DFT results

Calculations on Pt impurity in Ni2Al3 (P-3m1) (rich limits from the elemental reference phases or the onset of spontaneous vacancy formation, neglecting secondary compound phases) with RPBE on r²SCAN geometries (remark: the same calculation in r2SCAN missed its lab check) yield an equilibrium activation energy of diffusion by Ni vacancies, from its most stable site (Ni-rich) of 4.30 eV and an equilibrium activation energy of diffusion by Ni vacancies, from its most stable site (Al-rich) of 2.82 eV.
With r2SCAN meta-GGA, we obtain for dissolved Li in Ni3Si (Pm-3m) (rich limits set by the pure elements or spontaneous vacancies, ignoring other compounds) (remark: this method missed its lab check; this route is in doubt) an equilibrium activation energy of diffusion by Ni vacancies, from its most stable site (Ni-rich) of 2.70 eV and an equilibrium activation energy of diffusion by Ni vacancies, from its most stable site (Si-rich) of 2.01 eV.